With RPBE + transition-state theory with r2SCAN vibrations, we obtain for complex of one Lu atom on an Si site and one Si vacancy in LuSi (lutetium monosilicide) (Cmcm, orthorhombic) (remark: the same calculation in r2SCAN missed its lab check on diffusion in compounds; a lower path may exist) a log10 of the defect's own diffusion coefficient in cm²/s at 300 °C (along b) of -31.9.
With r2SCAN + transition-state theory with r2SCAN vibrations, we obtain for a surface Si vacancy on Si-terminated ZrSi2(130) (C49 structure) (bulk-truncated surface, most stable termination) (remark: this method missed its lab check on pure metals' adatoms; this ideal face wouldn't be stable in equilibrium) a log10 of the defect's own diffusion coefficient in cm²/s at 300 °C (along [001]) of -4.3.
Calculations on the hafnium vacancy on the Hf/Si-terminated (101) face of Hf2Si in the CuAl2 structure (bulk-truncated surface, most stable termination) with PBEsol + transition-state theory with r2SCAN vibrations (remark: the same calculation in r2SCAN missed its lab check on pure metals' adatoms; this ideal face wouldn't be stable in equilibrium; the path runs obliquely to this direction) yield a log10 of the defect's own diffusion coefficient in cm²/s at 300 °C (along [-1-11]) of -22.5, a log10 of the surface mass-transport diffusivity δD in cm³/s at 100 °C (along [-1-11], stoichiometric crystal) of -52.1, a log10 of the surface mass-transport diffusivity δD in cm³/s at 300 °C (along [-1-11], stoichiometric crystal) of -37.0 and a log10 of the surface mass-transport diffusivity δD in cm³/s at 400 °C (along [-1-11], stoichiometric crystal) of -32.8.
With PBEsol + transition-state theory with r2SCAN vibrations, we obtain for a single Y vacancy at the Y-terminated YSi(010) surface (CrB type) (bulk-truncated surface, most stable termination) (remark: the same calculation in r2SCAN missed its lab check on pure metals' adatoms; this ideal face wouldn't be stable in equilibrium) a log10 of the defect's own diffusion coefficient in cm²/s at 300 °C (across [001]) of -26.7, a log10 of the surface mass-transport diffusivity δD in cm³/s at 100 °C (across [001], stoichiometric crystal) of -58.2, a log10 of the surface mass-transport diffusivity δD in cm³/s at 300 °C (across [001], stoichiometric crystal) of -41.1 and a log10 of the surface mass-transport diffusivity δD in cm³/s at 400 °C (across [001], stoichiometric crystal) of -36.4.
With RPBE + transition-state theory with r2SCAN vibrations, we obtain for the Hf vacancy on Hf/Si-terminated FeB-type HfSi(001) (ideal cut, lowest-energy termination) (remark: the same calculation in r2SCAN missed its lab check on pure metals' adatoms; this ideal face wouldn't be stable in equilibrium) a log10 of the defect's own diffusion coefficient in cm²/s at 300 °C (along [010]) of -16.7, a log10 of the surface mass-transport diffusivity δD in cm³/s at 100 °C (along [010], stoichiometric crystal) of -40.5, a log10 of the surface mass-transport diffusivity δD in cm³/s at 300 °C (along [010], stoichiometric crystal) of -29.6 and a log10 of the surface mass-transport diffusivity δD in cm³/s at 400 °C (along [010], stoichiometric crystal) of -26.6.
With r2SCAN + transition-state theory with r2SCAN vibrations, we obtain for complex of one Al atom on an Mo site and one Mo vacancy in Al8 Mo3 (C2/m, monoclinic) (angle between the a and c axes of 101°) (remark: this method missed its lab check on diffusion in compounds; a lower path may exist; uses lower magnetic states in which it wasn't relaxed) a log10 of the defect's own diffusion coefficient in cm²/s at 300 °C (along b) of -36.6.
With r2SCAN + transition-state theory with r2SCAN vibrations, we obtain for the Si vacancy on Mo/Si-terminated A15 Mo3Si(211) (bulk-truncated surface, most stable termination) (remark: this method missed its lab check on pure metals' adatoms; a lower path may exist; this ideal face wouldn't be stable in equilibrium) a log10 of the defect's own diffusion coefficient in cm²/s at 300 °C (across [01-1]) of -19.3, a log10 of the surface mass-transport diffusivity δD in cm³/s at 100 °C (across [01-1], stoichiometric crystal) of -68.2, a log10 of the surface mass-transport diffusivity δD in cm³/s at 300 °C (across [01-1], stoichiometric crystal) of -47.4 and a log10 of the surface mass-transport diffusivity δD in cm³/s at 400 °C (across [01-1], stoichiometric crystal) of -41.7.
With PBEsol + transition-state theory with r2SCAN vibrations, we obtain for the Al adatom on Al-terminated θ-CuAl2(110) (outermost atoms shifted to the lowest-energy configuration found without enlarging the as-cut cell) (remark: the same calculation in r2SCAN missed its lab check on pure metals' adatoms) a log10 of the defect's own diffusion coefficient in cm²/s at 300 °C (along [1-11]) of -9.1, a log10 of the surface mass-transport diffusivity δD in cm³/s at 100 °C (along [1-11], stoichiometric crystal) of -24.9, a log10 of the surface mass-transport diffusivity δD in cm³/s at 300 °C (along [1-11], stoichiometric crystal) of -20.0 and a log10 of the surface mass-transport diffusivity δD in cm³/s at 400 °C (along [1-11], stoichiometric crystal) of -18.6.
Calculations on the Cu adatom on Al/Cu-terminated C2/m CuAl(20-1) (ideal cut, cell with β = 125°) with RPBE + transition-state theory with r2SCAN vibrations (remark: the same calculation in r2SCAN missed its lab check on pure metals' adatoms; a lower form of the defect may exist; another, rearranged cut of this plane is lower; this ideal face wouldn't be stable in equilibrium) yield a log10 of the defect's own diffusion coefficient in cm²/s at 300 °C (along [0-10]) of -9.7.
Calculations on Pd on Si's site paired with one Si vacancy in Pd2Si (P-62m) with r2SCAN + transition-state theory with r2SCAN vibrations (remark: this method missed its lab check on diffusion in compounds; the vibrations may not be converged with the k-points; a lower path may exist; may not be converged with the cell's size; the crystal distorts easily, so it may depend on the cell; may be far off, as the crystal is nearly unstable; an unusually small prefactor, for which the harmonic approximation is untested) yield a log10 of the defect's own diffusion coefficient in cm²/s at 300 °C (in the basal plane) of -20.3.
With PBEsol + transition-state theory with r2SCAN vibrations, we obtain for the Rh vacancy on Al/Rh-terminated CsCl-type RhAl(211) (ideal cut) (remark: the same calculation in r2SCAN missed its lab check on pure metals' adatoms; this ideal face wouldn't be stable in equilibrium) a log10 of the defect's own diffusion coefficient in cm²/s at 300 °C (along [01-1]) of -23.4.
Calculations on Ta on Si's site paired with one Si vacancy in TaSi2 (P6222) with r2SCAN + transition-state theory with r2SCAN vibrations (remark: this method missed its lab check on diffusion in compounds) yield a log10 of the defect's own diffusion coefficient in cm²/s at 300 °C (in the basal plane) of -23.7.
Calculations on Al_ad on La-terminated C15-Al2La(331) (bulk-truncated surface, most stable termination) with RPBE + transition-state theory with r2SCAN vibrations (remark: the same calculation in r2SCAN missed its lab check on pure metals' adatoms; this ideal face wouldn't be stable in equilibrium) yield a log10 of the defect's own diffusion coefficient in cm²/s at 300 °C (along [-110]) of -9.1.
With RPBE + transition-state theory with r2SCAN vibrations, we obtain for the aluminum vacancy on the Al/Ru-terminated (110) face of Ru2Al3 in the Os2Al3 structure (ideal truncation of the bulk crystal) (remark: the same calculation in r2SCAN missed its lab check on pure metals' adatoms; its lowest form is Ru vacancy plus Ru on Al's site; this ideal face wouldn't be stable in equilibrium; uses lower magnetic states in which it wasn't relaxed) a log10 of the defect's own diffusion coefficient in cm²/s at 300 °C (along [-110]) of -7.9, a log10 of the surface mass-transport diffusivity δD in cm³/s at 100 °C (along [-110], stoichiometric crystal) of -38.8, a log10 of the surface mass-transport diffusivity δD in cm³/s at 300 °C (along [-110], stoichiometric crystal) of -28.6 and a log10 of the surface mass-transport diffusivity δD in cm³/s at 400 °C (along [-110], stoichiometric crystal) of -25.8.
Calculations on a titanium self-interstitial in TiSi2 (titanium disilicide) (Fddd, orthorhombic) (axes labelled so that c > b > a) with r2SCAN + transition-state theory with r2SCAN vibrations (remark: this method missed its lab check on diffusion in compounds) yield a log10 of the defect's own diffusion coefficient in cm²/s at 300 °C (along b) of -10.4.
With PBEsol + transition-state theory with r2SCAN vibrations, we obtain for Ir_ad on fcc Ir(100) (ideal truncation of the bulk crystal) (remark: the same calculation in r2SCAN missed its lab check) a log10 of the defect's own diffusion coefficient in cm²/s at 300 °C of -9.0, a log10 of the surface mass-transport diffusivity δD in cm³/s at 100 °C of -32.2, a log10 of the surface mass-transport diffusivity δD in cm³/s at 300 °C of -24.3 and a log10 of the surface mass-transport diffusivity δD in cm³/s at 400 °C of -22.2.
With PBEsol + transition-state theory with r2SCAN vibrations, we obtain for Al_ad on Lu-terminated C15-Al2Lu(100) (bulk-truncated surface, most stable termination) (remark: the same calculation in r2SCAN missed its lab check on pure metals' adatoms; this ideal face wouldn't be stable in equilibrium) a log10 of the defect's own diffusion coefficient in cm²/s at 300 °C (along the slower of two perpendicular surface axes) of -10.0, a log10 of the surface mass-transport diffusivity δD in cm³/s at 100 °C (along the slower of two perpendicular surface axes, stoichiometric crystal) of -25.3, a log10 of the surface mass-transport diffusivity δD in cm³/s at 300 °C (along the slower of two perpendicular surface axes, stoichiometric crystal) of -19.7 and a log10 of the surface mass-transport diffusivity δD in cm³/s at 400 °C (along the slower of two perpendicular surface axes, stoichiometric crystal) of -18.1.
With PBEsol + transition-state theory with r2SCAN vibrations, we obtain for an adsorbed Ir atom on Ir/Si-terminated IrSi(010) (MnP structure) (ideal truncation of the bulk crystal) (remark: the same calculation in r2SCAN missed its lab check on pure metals' adatoms; the perfect crystal would probably distort at 0 K; this ideal face wouldn't be stable in equilibrium; the crystal distorts easily, so it may depend on the cell) a log10 of the defect's own diffusion coefficient in cm²/s at 300 °C (along [100]) of -14.5.
Calculations on the Al vacancy on Al/Sc-terminated C15 Al2Sc(110) (ideal cut, lowest-energy termination) with RPBE + transition-state theory with r2SCAN vibrations (remark: the same calculation in r2SCAN missed its lab check on pure metals' adatoms; its lowest form is Al vacancy plus Al on Sc's site plus Sc on Al's site; uses lower magnetic states in which it wasn't relaxed; this ideal face wouldn't be stable in equilibrium) yield a log10 of the defect's own diffusion coefficient in cm²/s at 300 °C (along [-110]) of -9.0, a log10 of the surface mass-transport diffusivity δD in cm³/s at 100 °C (along [-110], stoichiometric crystal) of -30.3, a log10 of the surface mass-transport diffusivity δD in cm³/s at 300 °C (along [-110], stoichiometric crystal) of -23.0 and a log10 of the surface mass-transport diffusivity δD in cm³/s at 400 °C (along [-110], stoichiometric crystal) of -21.0.
With PBEsol + transition-state theory with r2SCAN vibrations, we obtain for the Si adatom on the Si-terminated (011) surface of MnP-type NiSi (bulk-truncated surface, most stable termination) (remark: the same calculation in r2SCAN missed its lab check on pure metals' adatoms) a log10 of the defect's own diffusion coefficient in cm²/s at 300 °C (along [100]) of -8.8.
Calculations on the Al adatom on Au-terminated fluorite AuAl2(100) (bulk-truncated surface, most stable termination) with RPBE + transition-state theory with r2SCAN vibrations (remark: the same calculation in r2SCAN missed its lab check on pure metals' adatoms; its lowest form is 2 × Al vacancy plus 3 × Al adatom; may not be converged with the cell's size; this ideal face wouldn't be stable in equilibrium) yield a log10 of the defect's own diffusion coefficient in cm²/s at 300 °C of -8.9.
With r2SCAN + transition-state theory with r2SCAN vibrations, we obtain for V_Re-V_Al divacancy in Al1 Re2 (I4/mmm, tetragonal) (remark: this method missed its lab check on diffusion in compounds; a lower path may exist; uses lower magnetic states in which it wasn't relaxed) a log10 of the defect's own diffusion coefficient in cm²/s at 300 °C (along c) of -41.1.
Calculations on the Al adatom on fcc Al(111) (ideal cut) with PBEsol + transition-state theory with r2SCAN vibrations (remark: the same calculation in r2SCAN missed its lab check; the barrier is too low for transition-state theory) yield a log10 of the defect's own diffusion coefficient in cm²/s at 300 °C of -3.2, a log10 of the surface mass-transport diffusivity δD in cm³/s at 100 °C of -23.6, a log10 of the surface mass-transport diffusivity δD in cm³/s at 300 °C of -18.8 and a log10 of the surface mass-transport diffusivity δD in cm³/s at 400 °C of -17.5.
With RPBE + transition-state theory with r2SCAN vibrations, we obtain for a nickel self-interstitial in Ni2Si (dinickel silicide) (Pnma, orthorhombic) (remark: the same calculation in r2SCAN missed its lab check on diffusion in compounds) a log10 of the defect's own diffusion coefficient in cm²/s at 300 °C (along a) of -4.9.